Simulation summary

Crystal; Space group; System; Functional; Remark; Result
MAX-phase CGaTi₂; -; dilute As solute; r²SCAN; it replaces Ga; "ΔH_sol at saturation -0.10 eV; solute-induced volume change -2.5 Å³ per solute atom"
Bi₃LuO₆(213̄4) slab; R3̄; O-terminated, with O and Bi₂O beneath; r²SCAN; -; computed band gap at the surface 2.61 eV
cristobalite-type AsBO₄; -; V(O) center; r2SCAN with HSE06 band edges; further charges may be stable; "zero-phonon line energy E_ZPL for capture of an electron by the defect with charge +1 4.62 eV; reorganization energy for electron capture by the q = +1 defect 1.20 eV; mean phonon energy ħω for electron capture at q = +1 88 meV; HR factor S, lower limit (e⁻ capture, charge state +1) 13.6; classical NMP barrier (e⁻ capture, initial charge state +1) 2.43 eV; emission peak energy for radiative electron capture in charge state +1 3.42 eV"
Bi₂Pb₂Te₅(0001) slab; P3̄m1; Te-terminated, with Pb beneath; r2SCAN+rVV10; -; specific surface energy 0.17 J/m^2